{"compound": "ferroelectric orthorhombic HfO2", "system": "La_Hf-Mg_Hf, charge 0, spin 1/2, about C1 symmetry, nucleus: Hf with 7 O at 2.02 to 2.25 Å, 4.59 Å from the atom with the most spin", "method": "r2SCAN on HSE06 geometries", "remark": "the electron may be partly the host's own", "net spin on the atom (in its Voronoi cell) [electrons]": 0.002}
{"compound": "diamond cubic Si", "space_group": "Fd-3m", "system": "In on Si's site next to S on Si's site, charge 0, spin 1/2, about C3v symmetry, nucleus: Si with 4 Si at 2.36 to 2.37 Å, 5.87 Å from the atom with the most spin, mean of 6 alike", "method": "PBEsol on HSE06 geometries", "remark": "probably depends on the cell's size", "net spin on the atom (in its Voronoi cell) [electrons]": 0.008}
{"compound": "diamond-cubic Ge", "space_group": "Fd-3m", "system": "Cd on Ge's site, at the measured lattice, charge 0, spin 1, about C3v symmetry, nucleus: Ge with 3 Ge at 2.43 Å and 1 Cd at 2.51 Å, 4.17 Å from the atom with the most spin", "method": "PBEsol on HSE06 geometries", "remark": "probably depends on the cell's size; sensitive to the k-mesh", "net spin on the atom (in its Voronoi cell) [electrons]": 0.012}
{"compound": "HfZrO4", "space_group": "Pc", "system": "F on O's site next to Y on Hf's site, polar orthorhombic phase, Hf and Zr in alternate (001) planes, charge -1, spin 1/2, on the O site with 1 Hf and 2 Zr at a mean 2.11 Å, about C1 symmetry, nucleus: Hf with 7 O at 2.06 to 2.23 Å, 3.39 Å from the atom with the most spin", "method": "DD-PBE0 on HSE06 geometries", "remark": "this charge is never the stable one", "net spin on the atom (in its Voronoi cell) [electrons]": 0.018}
{"compound": "monoclinic ZrO2", "system": "La_Zr-Sc_Zr, charge -1, spin 1/2, about C1 symmetry, nucleus: Sc with 7 O at 2.03 to 2.66 Å, part of the defect, 2.04 Å from the atom with the most spin", "method": "r2SCAN on HSE06 geometries", "remark": "this charge is never the stable one", "net spin on the atom (in its Voronoi cell) [electrons]": -0.011}
{"compound": "zinc-blende GaAs", "space_group": "F-43m", "system": "Sn on Ga's site next to a vacancy of Ga, charge 0, spin 1, about Cs symmetry, nucleus: Ga with 4 As at 2.44 to 2.47 Å, 4.58 Å from the atom with the most spin, mean of 2 alike", "method": "PBEsol on HSE06 geometries", "remark": "probably depends on the cell's size", "net spin on the atom (in its Voronoi cell) [electrons]": 0.010}
{"compound": "beta-Si3N4", "system": "Ag_Si center, charge -2, spin 1/2, about Cs symmetry, nucleus: Ag with 4 N at 2.04 to 2.09 Å, part of the defect and with the most spin", "method": "DD-PBE0 on HSE06 geometries", "net spin on the atom (in its Voronoi cell) [electrons]": 0.423}
{"compound": "4H-SiC", "system": "Ti_Si-H_i, 4H polytype, charge 0, spin 1/2, on the quasi-cubic site of Si, about Cs symmetry, nucleus: Si with 4 C at 1.84 to 1.93 Å, 2.83 Å from the atom with the most spin", "method": "PBEsol on HSE06 geometries", "remark": "this charge is never the stable one", "net spin on the atom (in its Voronoi cell) [electrons]": 0.020}
{"compound": "GaP", "system": "Te_P-V_Ga, charge -1, spin 1/2, about Cs symmetry, nucleus: P with 4 Ga at 2.36 to 2.38 Å, 3.79 Å from the atom with the most spin", "method": "r2SCAN on HSE06 geometries", "net spin on the atom (in its Voronoi cell) [electrons]": 0.040}
{"compound": "cubic Y2O3", "system": "F_O-F_O, charge +1, spin 1/2, about C1 symmetry, nucleus: Y with 4 O at 2.19 to 2.30 Å and 2 F at 2.32 to 2.42 Å, with the most spin", "method": "hybrid DFT (HSE06)", "remark": "this charge is never the stable one", "net spin on the atom (in its Voronoi cell) [electrons]": 0.147, "net s spin on the atom (in its PAW sphere) [electrons]": 0.010, "net p spin on the atom (in its PAW sphere) [electrons]": 0.032, "net d spin on the atom (in its PAW sphere) [electrons]": 0.064, "net f spin on the atom (in its PAW sphere) [electrons]": 0.004}
{"compound": "zircon-type HfSiO4", "system": "F_O-F_O, charge +1, spin 1/2, about C2 symmetry, nucleus: F with 1 Si at 1.79 Å and 2 Hf at 2.22 to 2.35 Å, part of the defect, 1.79 Å from the atom with the most spin, mean of 2 alike", "method": "PBEsol on HSE06 geometries", "remark": "this charge is never the stable one", "net spin on the atom (in its Voronoi cell) [electrons]": 0.111}
{"compound": "zinc-blende InP", "space_group": "F-43m", "system": "O on P's site next to interstitial H, charge +1, spin 1/2, about C3v symmetry, nucleus: P with 4 In at 2.55 to 2.56 Å, 8.11 Å from the atom with the most spin, mean of 3 alike", "method": "PBEsol on HSE06 geometries", "remark": "this charge is never the stable one", "net spin on the atom (in its Voronoi cell) [electrons]": 0.015}
{"compound": "AlN", "system": "Au_Al center, charge 0, spin 1, about C1 symmetry, nucleus: Au with 4 N at 2.11 to 2.18 Å, part of the defect and with the most spin", "method": "PBEsol on HSE06 geometries", "net spin on the atom (in its Voronoi cell) [electrons]": 0.600}
{"compound": "tetragonal rutile SnO2", "system": "Ga_Sn-V_O, charge +2, spin 1/2, about Cs symmetry, nucleus: Sn with 6 O at 2.05 to 2.11 Å, 4.7 Å from the atom with the most spin, mean of 2 alike", "method": "r2SCAN on HSE06 geometries", "net spin on the atom (in its Voronoi cell) [electrons]": 0.000}
{"compound": "cubic BN", "space_group": "F-43m, no. 216", "system": "Co_B center, charge -1, spin 3/2, about Td symmetry, nucleus: Co with 4 N at 1.82 Å, part of the defect and with the most spin", "method": "hybrid DFT (HSE06)", "net spin on the atom (in its Voronoi cell) [electrons]": 2.416, "net s spin on the atom (in its PAW sphere) [electrons]": 0.009, "net p spin on the atom (in its PAW sphere) [electrons]": 0.165, "net d spin on the atom (in its PAW sphere) [electrons]": 2.210}
{"compound": "hexagonal La2O3", "system": "O_i-O_i, charge -1, spin 1/2, about C1 symmetry, nucleus: La with 7 O at 2.32 to 2.78 Å, 4.81 Å from the atom with the most spin", "method": "DD-PBE0 on HSE06 geometries", "remark": "this charge is never the stable one", "net spin on the atom (in its Voronoi cell) [electrons]": 0.007}
{"compound": "sapphire (Al2O3)", "system": "Co_Al center, charge +1, spin 1/2, about C3 symmetry, nucleus: Al with 6 O at 1.84 to 1.98 Å, 2.8 Å from the atom with the most spin, mean of 3 alike", "method": "DD-PBE0 on HSE06 geometries", "net spin on the atom (in its Voronoi cell) [electrons]": 0.001}